First-principles data

At the MS-B86bl level, the lead cadmium tin telluride Pb2CdSnTe4 in P4/mmm (P4mm order with 57% unlike pairs) (remark: doubtful) shows a D(E) averaged from about 0.4 eV below to about 0.4 eV above EF of 0.169 states/eV per atom.

At the HSEsol level, CoNi3Cu2 in P-3m1 shows a D(E) averaged from about 0.4 eV below to about 0.4 eV above EF of 0.347 states/eV per atom, a spin polarization near the Fermi level of -29.77 % and a largest local spin magnetic moment μ_spin of 2.234 μB.